Calculated properties

Task: estimate the TASK result for interstitial H near the nitrided SiO2/4H-SiC(11-20) interface (0.2 Å into the 4H-SiC from interface 1, bonded to 1 N at charge +1, bonded to 1 Si at charge -1) (remark: one site in one model; the same calculation in HSE06 missed its lab check).
Answer: U_eff = E(q+1) + E(q−1) − 2E(q) at q = 0 -3.22 eV